- Mg$_{2}$SiSe$_{4}$ (space group #31): HSEsol theoretical least direct gap 3.64 eV, density 3.56 g/cm³, energy above competing phases 64 meV/atom
- NaIn$_{4}$Br$_{5}$ (space group #51): hybrid DFT (HSE06) theoretical least direct gap 1.68 eV